First-principles data

According to r2SCAN meta-GGA, Bi1 La1 O3 (C2/m) has a density of 7.04 g/cm³ and a cohesive energy of 5.47 eV/atom. According to r2SCAN meta-GGA, B3 Ni1 Sc1 (P-6m2) has an energy of formation of -0.53 eV/atom.